DFT results

Crystal & Space group & Case & Theory & Remark & Result \\
\hline
orthorhombic TeF$_{4}$ & P2$_{1}$2$_{1}$2$_{1}$ & [001]–[010] shear strain: +4.5% & PBE+D3(BJ) & - & mean nearest-neighbour distance 1.961 angstrom; shortest bond length from Te to its first coordination sphere 1.882 angstrom; distance from Te to its farthest first-shell neighbor 2.221 angstrom \\
cubic Ce$_{2}$NiZrO$_{6}$ & Fm-3m & - & PBE & doubtful & mean nearest-neighbour distance 2.142 angstrom; mean distance between the nickel site and the 6 closest atoms 1.959 angstrom \\
hexagonal BaAlSi & P-6m2 & -1.5% biaxial (0001) strain at constant perpendicular cell length & r²SCAN & - & mean nearest-neighbour distance 2.822 angstrom; shortest bond length from Al to its first coordination sphere 2.446 angstrom; distance from Al to its farthest first-shell neighbor 2.446 angstrom \\
monoclinic GaAlO$_{3}$ & Cm & -3% biaxial (010) strain at constant perpendicular cell length & PBE & - & mean nearest-neighbour distance 1.811 angstrom; shortest bond length from O to its first coordination sphere 1.760 angstrom; distance from O to its farthest first-shell neighbor 2.075 angstrom \\
VNI & - & free-standing 2D crystal, constrained to the TaNI lattice & LDA & - & mean nearest-neighbour distance 2.385 angstrom; vertical distance between the top and bottom atoms 9.647 angstrom; mean distance between the vanadium site and the 3 closest atoms 1.918 angstrom \\
orthorhombic MgZrTiO$_{5}$ & Amm2 & [100]–[010] shear strain: +4.5% & r²SCAN & - & mean nearest-neighbour distance 1.960 angstrom; shortest bond length from Ti to its first coordination sphere 1.809 angstrom; distance from Ti to its farthest first-shell neighbor 2.172 angstrom \\
orthorhombic Li$_{2}$Ge$_{2}$O$_{5}$ & Ccc2 & constrained to the Li$_{2}$Si$_{2}$O$_{5}$ lattice & PBEsol & - & mean nearest-neighbour distance 1.749 angstrom; mean distance between the germanium site and the 4 closest atoms 1.744 angstrom \\
gamma-TaNO & - & [100] axis strained by +1.6%, remaining dimensions unchanged & PBEsol & - & mean nearest-neighbour distance 1.954 angstrom; shortest bond length from O to its first coordination sphere 1.919 angstrom; distance from O to its farthest first-shell neighbor 1.981 angstrom \\
AuCuSnBi & P3m1 & +2% biaxial strain in the (11-20) plane, other dimensions held & PBE & - & mean nearest-neighbour distance 2.775 angstrom; shortest bond length from Cu to its first coordination sphere 2.671 angstrom; distance from Cu to its farthest first-shell neighbor 2.893 angstrom \\
ReSeTe & - & free-standing 2D crystal & PBEsol & - & mean nearest-neighbour distance 2.541 angstrom; vertical distance between the top and bottom atoms 3.503 angstrom; a-axis length 3.622 angstrom; lattice parameter b 5.886 angstrom; mean distance between the rhenium site and the 6 closest atoms 2.587 angstrom \\
rhombohedral TaNb$_{4}$C$_{5}$ & R-3m & [11-20]–[0001] shear strain: +0.75% & PBE & - & mean nearest-neighbour distance 2.231 angstrom; shortest bond length from C to its first coordination sphere 2.225 angstrom; distance from C to its farthest first-shell neighbor 2.261 angstrom \\
Ti5Nb2N7 & C2/m & +2.25% biaxial strain in the (010) plane, other dimensions held & PBE & - & mean nearest-neighbour distance 2.152 angstrom; shortest bond length from N to its first coordination sphere 2.129 angstrom; distance from N to its farthest first-shell neighbor 2.228 angstrom \\